Calculated properties

r²SCAN+rVV10 run on single Ti atom on free-standing monolayer 1H-MoS2 doped with O at both S sites of one column, at the transition state for crossing the sheet finished: shortest Ti-S distance = 2.51 Å, deformation energy of the sheet = 7.36 eV
PBE0-D3(BJ) run on gaseous [Ti(SMe)4]2 finished: shortest Ti-S distance (centre to ligand) = 2.264 Å, longest Ti-S distance (centre to ligand) = 2.636 Å, intrinsic atomic orbital charge on the central Ti = 0.95 e, Bader charge on the central Ti = 1.84 e, distance between the two central atoms = 3.280 Å